With r2SCAN+rVV10, we obtain for the (011̄) surface plane of CuHg₈Cd₃Te₁₂ (space group No. 1) a surface energy of 0.35 J/m2. With r2SCAN+D4, we obtain for the (221̄) surface plane of VTe₂I₂ (space group No. 12) a surface energy of 0.18 J/m2. Calculations on the (001) surface plane of La₅Pb₄ (space group No. 62) with r²SCAN yield a surface energy of 0.80 J/m2. With r²SCAN, we obtain for the (101) surface plane of L10 CoPt a surface energy of 1.83 J/m2.